Compound & Space group & System & Method & Remark & Result \\
\hline
BiCuSeO & P4/nmm & at 5 GPa & r2SCAN & - & change in volume -5.055 % \\
mercuric sulfate & Pmn2₁ & - & PBE & doubtful & hole mass (harmonic mean over directions) 1.619 m_e \\
ordered In₀.₈Ga₀.₂Sb₀.₆As₀.₄ & Imm2 & keeping the In₄GaSb₃P₂ lattice & r2SCANh & - & calculated band gap 0.7 eV \\
Cd2YNbO6 & Fm-3m & - & r2SCAN0 & - & calculated smallest direct gap 1.662 eV \\